First-principles data

We ran SevenNet-l3i5 (machine-learned potential) on AlGaO$_3$ [Cm] and found that its heat of formation is -2.42 eV/atom.
When BiSbSe$_4$ [Cmcm] is calculated with SCAN (remark: doubtful: it includes the strain energy of another functional's geometry), the heat of formation is 0.00 eV/atom.